Computed values

r2SCAN run on chalcopyrite MgSiP2, beryllium substituting for magnesium (Be(Mg)), substitution level 1/10 finished: ΔE_sub = 0.97 eV
r2SCAN run on CoMn2TiO6 (space group R3), Cd substituting for Mn (site 1 of 2), 1 in 8 finished: ΔE_sub = 3.21 eV
PBEsol run on La2PdCu3As4 (space group C222), Li substituting for Cu (4-fold site), 1 in 9 finished: ΔE_sub = -0.99 eV
vdW-DF3-opt2 run on orthorhombic RhNi5In3Sn3 (space group Pmm2), gallium substituting for tin (Ga(Sn)) (next to 3 In, 4 Ni and 2 Rh), substitution level 1/6 (remark: doubtful: it includes the strain energy of another functional's geometry) finished: ΔE_sub = -0.12 eV
r²SCAN+D3(BJ) run on triclinic SrP4 (space group P-1), calcium substituting for strontium (Ca(Sr)), substitution level 1/6 finished: ΔE_sub = -0.04 eV
r²SCAN+D3(BJ)-ATM run on tetragonal LiHg2AlSe4 (space group I-4), silver substituting for mercury (Ag(Hg)) (site 1 of 2), substitution level 1/10 finished: ΔE_sub = 1.10 eV
r2SCAN run on CdIn2O4 (space group I41/amd), As substituting for Cd, 1 in 4 finished: ΔE_sub = 2.69 eV
PET-OMat-S (machine-learned potential) run on wurtzite-derived Zn2PN3, selenium substituting for phosphorus (Se(P)), substitution level 1/6 finished: ΔE_sub = 5.68 eV
r²SCAN+SOC run on tetragonal LaIrAl6 (space group P4/mmm), zinc substituting for aluminum (Zn(Al)) (9-fold site), substitution level 1/24 finished: ΔE_sub = 0.63 eV
BEEF-vdW run on tetragonal Nb5As4 (space group I4/m), vanadium substituting for niobium (12-fold site), substitution level 1/15 finished: ΔE_sub = 0.28 eV
r²SCAN+rVV10 run on orthorhombic ZnGeO3 (space group Pnma), iron substituting for zinc (Fe(Zn)), substitution level 1/8 finished: ΔE_sub = 0.86 eV
HSE06 run on rhombohedral BaRh4O8 (space group R-3m), selenium substituting for oxygen (Se(O)) (site 1 of 2), substitution level 1/16 (remark: doubtful: it includes the strain energy of another functional's geometry) finished: ΔE_sub = 1.19 eV